the gas-phase reaction Ni(PF3)4 → Ni(PF3)3 + PF3 by rev-vdW-DF2//PBE0-D3(BJ) (remark: the same calculation in ωB97M-V missed its lab check) -> enthalpy change for the reaction at 298 K 135.3 kJ/mol
substrate-free cubic CeO₂ film (Fm-3m fluorite phase, (110) orientation, 8 cation layers), adsorbate density 1 H₂O/42 Å² on each face by LDA on r2SCAN+rVV10 geometries (remark: the same calculation in r2SCAN+rVV10 missed its lab check) -> surface energy per unit area (mean of both faces, relative to the crystal and free H2O at 0 K) 0.89 J m⁻², ΔE per adsorbed H₂O with respect to the clean film (negative when adsorption is favored) -1.168 eV
a shorted capacitor of tetragonal (P4mm) KNbO3 (001) between TiC(001) electrodes, 16 cation planes thick, ending in NbO2 below and KO above, rock-salt TiC strained to fit the film, abrupt single-domain model, polarized toward the top interface by r2SCAN+rVV10 (remark: not checked against measurements; the electrode is strained by up to 8.1%; sensitive to the k-mesh; carriers spilled into the film in r2SCAN+rVV10, so barriers and fields reflect a pinned band edge, not the interface) -> D-field in the middle of the film 25.9 μC cm⁻²
sixfold-coordinated site on the α-AlF₃ (011̄2) surface, ligand transfer F* + SiCl3(CH3) → Cl* + SiFCl2(CH3), which hands Cl to a top Al atom (originally bonded to 6 F), surface unit cell of 1.92 nm² by RPBE//r2SCAN+rVV10 (remark: r2SCAN+rVV10 missed its lab check on barriers; a higher saddle may lie on the way; the barrier may be largely the molecule's release from another site; the saddle may be that of another motion) -> intrinsic barrier from the adsorbed state 0.70 eV, relative energy of the transition state, with the separated reactants as zero 0.94 eV, reverse barrier height referenced to the adsorbed products 1.10 eV, overall barrier height with desorption, max(Ej − Ei) for state j after state i 0.94 eV
AlN (aluminium nitride), O_N–O_N center, ground-state structure at each charge state q by DD-r2SCAN (remark: the pair may not be bound; not checked against measurements) -> lowest principal elastic dipole moment at charge +2 and EF = Ev (positive sign: defect expands the lattice) -8.5 eV, P2 (principal elastic dipole components ordered P1 ≤ P2 ≤ P3, positive = expansive), q = +2, EF = E_VBM -7.8 eV, largest principal value of the elastic dipole tensor in charge state +2 with the Fermi level at the VBM (positive for lattice expansion) 8.9 eV
Pd₇P₃ (space group #148) by optB88-vdW//rev-vdW-DF2 (remark: not checked against measurements; counts from a falsely ferromagnetic state of an element) -> formation energy (from solid Pd and black phosphorus) -0.42 eV per atom
beta-trisilicon tetranitride, Au_Si center by DD-RSH-CAM (remark: a charge may not be stable; the carriers may be the host's own) -> highest thermodynamically stable charge state 3 e
Ru(0001)-p(2×2)-O (θ = 1/4, hcp sites), Si atom (bonded to 3 Cl and Si, and to O and Ru of the surface) of intact adsorbed Si2Cl6, θ = 0.99 nm⁻² by RPBE ΔSCF on r2SCAN+rVV10 geometries (remark: its lab check passed, but had no case like this; at best metastable, as a reacted form is lower) -> Si 2p3/2 core-level binding energy relative to EF (calibrated against one experimental peak) 101.33 eV
an extra Ir atom in amorphous HfO2, charge +2, mean over cells' lowest sites by r2SCAN (remark: a learned potential made the glass) -> Bader charge on the Ir atom 0.90 e, net spin magnetization 1 μB
amorphous ternary oxide containing indium and zinc in a mole ratio of 1 to 3, O atom (bonded to 1 In and 3 Zn; 3.12 Å from the defect) at an O vacancy holding one H (charge +1; as H on metal; the missing O was bonded to 1 In and 3 Zn; nearest metals Zn at 1.9 Å, Zn at 1.9 Å, Zn at 2.5 Å, In at 2.7 Å and In at 3.3 Å) by HSE06 on r2SCAN geometries (remark: such values missed their lab check; a learned potential made the glass; the structure isn't a minimum in HSE06) -> ¹⁷O quadrupolar coupling constant C_Q 1.85 MHz
a-In–Ga–Zn–O with cation ratio In:Ga:Zn = 4:2:3, Zn atom (bonded to 4 O; to 5 O without the defect; 2.31 Å from the defect) at an O vacancy holding one H (charge -1; as H on metal; the missing O was bonded to 3 In and 1 Zn; nearest metals In at 2.2 Å, In at 2.2 Å, Zn at 2.3 Å, In at 2.3 Å and Ga at 3.2 Å) by r2SCAN (remark: such values missed their lab check; a learned potential made the glass; it may ionize in a larger cell; metals trap two of the electrons, and in HSE06 such forms are almost never as stable as charge +1) -> ⁶⁷Zn quadrupolar coupling constant C_Q -22.0 MHz, quadrupole asymmetry parameter η 0.49
InGaZnO₄ in the amorphous state, O atom (bonded to 3 In; 3.77 Å from the defect) at interstitial H (charge +1; as a hydroxyl; nearest metals In at 2.4 Å, Zn at 2.5 Å, Zn at 2.6 Å, In at 2.6 Å and Ga at 2.7 Å) by r2SCAN (remark: such values missed their lab check; a learned potential made the glass; the sign means little, as η is near 1) -> ¹⁷O quadrupolar coupling constant C_Q 4.53 MHz, quadrupole asymmetry parameter η 0.95
Mo₅Si₃ (pentamolybdenum trisilicide) (space group #140), 0.2 atomic percent excess molybdenum by r2SCAN + dilute-defect thermodynamics (remark: this method missed its lab check on diffusion in compounds) -> Ea,eff(Mo_i, basal, 300 °C), formation + migration 6.46 eV, Ea,eff(Si_i, basal, 300 °C), formation + migration 7.02 eV
amorphous ternary oxide containing indium and zinc in a mole ratio of 2 to 1, Zn atom (neighbours O at 1.92, 1.99 and 2.07 Å; H at 1.61 Å; nearest metal Zn at 2.74 Å; 1.61 Å from the defect) at interstitial H (charge -1; as H on metal; nearest metals Zn at 1.6 Å, Zn at 1.7 Å, In at 3.0 Å, Zn at 3.3 Å and In at 3.4 Å) by LAK on r2SCAN geometries (remark: such values missed their lab check; a learned potential made the glass; usually not the lowest form at this charge) -> ⁶⁷Zn quadrupolar coupling constant C_Q -23.3 MHz, quadrupole asymmetry parameter η 0.52
zinc-blende InP (space group F-43m), S on P's site, charge +1, no free-carrier scattering, 1e20 defects/cm³ by PBEsol (partly with r2SCAN force constants) + T-matrix and Boltzmann transport (remark: the same calculation in r2SCAN missed its lab check on dopants that give free carriers; the defect's scattering is probably a little low) -> 300 K lattice thermal conductivity with phonon MFPs boundary-limited to 20 nm 4.30 W/mK, 300 K lattice thermal conductivity with phonon MFPs boundary-limited to 100 nm 10.7 W/mK, 300 K lattice thermal conductivity with phonon MFPs boundary-limited to 1000 nm 23.9 W/mK
transition state of the gas-phase ligand exchange CoCp2 + AlCl3 → CoCpCl + AlCpCl2, doublet path, step 1 of 2 by ωB97X-D3(BJ) (remark: spin-contaminated) -> imaginary frequency ν‡ (absolute value) 124 1/cm, overall charge on the first reactant's atoms by Hirshfeld (stockholder) partitioning 0.34 e, α minus β electron population on the first reactant's atoms 0.99